Computed values

Task: estimate the transition-state theory on HSE06-D3(BJ)//r2SCAN+rVV10 result for the etch step (*N)2(*NH)SiF + HF(g) + HF(g) → (*N)2SiF2 + *NH2 + HF(g) (HF breaking the Si-N back bond (to *NH), with a second HF as the proton's relay) on amorphous Si₃N₄ surface terminated with 4.3 NH₂ and 4.3 NH per nm² (site: Si, initial bonds: F 1.61 Å, N 1.70 Å, N 1.78 Å, N 1.82 Å, bond broken: 1.70 Å, cell area: 1.16 nm²) (remark: r2SCAN+rVV10 missed its lab check on barriers; a higher saddle may lie on the way; a proton is already shared or passed in the adsorbed state; its edge-sharing tetrahedra may be unusually reactive; one patch of a glass that a learned potential made; one site of one small amorphous model; the path runs on past a lower adduct; the products lie above the transition state; the saddle covers only a later part of the step; the surface is metastable, as it has a lower form).
Answer: common logarithm of the rate coefficient in s⁻¹ for crossing the barrier from the adsorbed state at 25 °C -28.9, common logarithm of the rate coefficient in s⁻¹ for crossing the barrier from the adsorbed state at 250 °C -10.8 and common logarithm of the rate coefficient in s⁻¹ for crossing the barrier from the adsorbed state at 600 °C -1.1

Q: What does transition-state theory on HSE06-D3(BJ)//r2SCAN+rVV10 with a ωB97M-V cluster correction give for the reaction GeH3* + H* → GeH2* + H2(g) (elimination from an adsorbed fragment; the group's H leaves with the other site's H) at two bonded surface atoms (Ge-GeH3 and Ge-H) on otherwise H-covered Ge(110) (1.36 nm² cell) (remark: not checked against measurements)?
A: The log10 k (k in s⁻¹) at 300 °C is -6.3, the log10 k (k in s⁻¹) at 400 °C is -3.4 and the log10 k (k in s⁻¹) at 500 °C is -1.3.

Q: What does transition-state theory on r2SCAN+rVV10 give for the reaction O-WF5* + Me2NNH2 → O-WF4(NHNMe2)* + HF (co-reactant's ligand exchange; following O-H* + WF6 → O-WF5* + HF; the grafted W is bonded to one O of the surface) on α-cristobalite SiO2(101) with 4.9 single silanols per nm² (1.63 nm² cell) (remark: this method missed its lab check on barriers)?
A: The common logarithm of the rate coefficient in s⁻¹ for reaction from the adsorbed state at T = 100 °C is 0.6, the common logarithm of the rate coefficient in s⁻¹ for reaction from the adsorbed state at T = 200 °C is 2.7, the common logarithm of the rate coefficient in s⁻¹ for reaction from the adsorbed state at T = 300 °C is 4.0 and the common logarithm of the rate coefficient in s⁻¹ for reaction from the adsorbed state at T = 400 °C is 5.0.

Q: What does transition-state theory on rev-vdW-DF2//r2SCAN+rVV10 give for the etch step (*Ge)(*GeH)(*Si)Si(OH) + H2O(g) + H2O(g) → (*Ge)(*Si)Si(OH)2 + *GeH2 + H2O(g) (H2O breaking the Si-Ge dimer bond, with a second H2O as the proton's relay) on slab of Si₀.₅Ge₀.₅(100) with OH and H bonded to the Si and Ge atoms of each dimer, respectively, on alternating sides of the row (scission of the 2.46 Å bond at the Si center initially coordinated by one O (1.66 Å), one Si (2.36 Å) and two Ge (2.40, 2.46 Å), 1.22 nm² cell) (remark: r2SCAN+rVV10 missed its lab check on barriers; a higher saddle may lie on the way; one random arrangement of the alloy)?
A: The common logarithm of the rate coefficient in s⁻¹ for crossing the barrier from the adsorbed state at 25 °C is -5.1 and the common logarithm of the rate coefficient in s⁻¹ for crossing the barrier from the adsorbed state at 250 °C is 1.7.

Task: estimate the transition-state theory on HSE06-D3(BJ)//r2SCAN+rVV10 result for the reaction O-H* + SiH(NMe2)3 → O-SiH(NMe2)2* + HNMe2 (first ligand exchange) on hydroxylated wurtzite ZnO (101̄0) with terminal OH, bridging OH and H₂O densities of 3.0, 3.0 and 3.0 nm⁻² respectively (1.34 nm² surface cell) (remark: r2SCAN+rVV10 missed its lab check on barriers; a higher saddle may lie on the way; a lower path may exist).
Answer: log10 of the rate coefficient in s⁻¹ for crossing the barrier out of the adsorbed state at 100 °C 6.0, log10 of the rate coefficient in s⁻¹ for crossing the barrier out of the adsorbed state at 200 °C 7.4, log10 of the rate coefficient in s⁻¹ for crossing the barrier out of the adsorbed state at 300 °C 8.3 and log10 of the rate coefficient in s⁻¹ for crossing the barrier out of the adsorbed state at 400 °C 9.0

Task: estimate the transition-state theory on rev-vdW-DF2//r2SCAN+rVV10 result for the reaction Al(CH3)2* → AlCH3* + CH3* (decomposition of an adsorbed fragment; the group's CH3 moves to a surface In atom that is bonded to its site, and its Al atom bonds to a surface P atom that is two bonds from its site) at two bonded surface atoms (In-CH3 and P-Al(CH3)2) on otherwise clean InP(110) surface (1.47 nm² surface cell) (remark: r2SCAN+rVV10 missed its lab check on barriers; the surface rearranged as it relaxed).
Answer: log10(k/s⁻¹) from the start of the reaction path at 400 °C 7.4, log10(k/s⁻¹) from the start of the reaction path at 550 °C 8.4 and log10(k/s⁻¹) from the start of the reaction path at 700 °C 9.1